DFT results

Calculations on rhombohedral Mg3Pd2In5 (space group R-3m) (NM calculation) with r2SCAN yield a calculated energy band gap of 0.00 eV. With r²SCAN+D4, we obtain for trigonal Sb2Po2Se (space group P-3m1) a calculated energy band gap of 0.00 eV.